Calculated properties

We ran MACE-MPA-0 (machine-learned potential) on EuCd2As2 (P-3m1) and found that its formation energy is -0.64 eV/atom. When zirconium monocarbide (ZrC) (P63mc, no. 186) is calculated with DFT-PBE, the theoretical band gap is 0.00 eV. We ran r²SCAN+D3(BJ) on a nanosheet of gallium monosulfide (GaS) (remark: doubtful: it includes the strain energy of another functional's geometry) and found that its formation energy is -0.79 eV/atom. We ran DFT-PBEsol on TaNb3BiAsP2 (Pm, no. 6) (superlattice, 2/2 stacking) and found that its volume is 17.6 Å³/atom.